CaZnSi$_2$ [R$\bar{3}$m] was studied in PBEsol, where its mean Fermi velocity equals 7.096 10⁵ m/s, its Drude plasma energy (mean over directions) equals 6.334 eV, its Drude plasma energy (in the basal plane) equals 7.370 eV, its Drude plasma energy (along c) equals 3.426 eV, its resistivity times mean free path, ρλ (mean over directions) equals 11.20 10⁻¹⁶ Ω m² and its resistivity times mean free path, ρλ (in the basal plane) equals 8.517 10⁻¹⁶ Ω m².
InGa [Fd$\bar{3}$m] was studied in PBEsol (remark: doubtful), where its mean Fermi velocity equals 9.565 10⁵ m/s.
Within HSE06, L12-ordered AgCu$_3$ (at the lattice parameters of PdCu$_3$) (remark: doubtful) is found to have a mean Fermi velocity of 10.64 10⁵ m/s.
Within WC, SrLa [P4/nmm] (remark: doubtful) is found to have a mean Fermi velocity of 1.787 10⁵ m/s.